| Compound | Symmetry | System | Method | Result |
|---|---|---|---|---|
| monoclinic RbMo3O9 | C2, #5 | - | HSE | computed electronic band gap 2.50 eV |
| cubic SrPt | Fm-3m, #225 | - | r²SCAN | formation energy per atom -0.69 eV atom⁻¹ |
| orthorhombic BaYCuTe3 | Cmcm, #63 | - | r2SCAN+rVV10 | computed electronic band gap 0.75 eV |
| cubic ScNi | Pm-3m, #221 | - | r²SCAN | modulus of rigidity (G) 50 GPa; Young's modulus 130 GPa |
| La2Ce2O7 | Fd-3m | - | r2SCAN+rVV10 | modulus of rigidity (G) 66 GPa; Young's modulus 171 GPa |
| triclinic Sn7Ge15IrO44(PO4) | P1, #1 | - | r2SCANh | computed electronic band gap 2.02 eV |
| cubic LiScNiSn | F-43m, #216 | - | r²SCAN | modulus of rigidity (G) 71 GPa; Young's modulus 172 GPa |
| CaNi8Zn15 | Cm | - | r²SCAN | total magnetic moment per atom 0.00 Bohr magnetons per atom |
| Rb5Al4Si4 | Cmmm | - | GGA-PBEsol | cell volume per atom 39.6 Å3/atom |
| (21-30) trigonal BaBPO5 surface | P3221, #154 | - | r²SCAN | surface energy γ 0.66 J/m2 |
| Ag4PbMg7Ga4Se16 | P1 | - | HSEsol | total magnetic moment per atom 0.00 Bohr magnetons per atom |
| rhombohedral BiMg16Si7O31F | R3m, #160 | - | r2SCAN0 | formation energy per atom -2.99 eV atom⁻¹ |
| orthorhombic La2YTaO7 | Cmcm, #63 | - | GGA-PBEsol | computed minimum vertical gap between the valence and conduction bands 3.33 eV |
| LaPt5 | P6/mmm | (10-11) surface | the study of adsorption in the RPA (on RPBE's orbitals and structures) | RPA site-preference energy of CO (top minus best other site) 0.01 eV |
| monoclinic Sr2Bi2O5 | P21/m, #11 | - | the study of doping limits (r2SCAN, against HSE06's band edges) | n-type Fermi-level limit below EC 0.21 eV |
| triclinic KMo5SeS9 | P-1, #2 | - | revTPSS | mass density 3.92 g/cm3; DOS at EF 0.37 per eV per atom |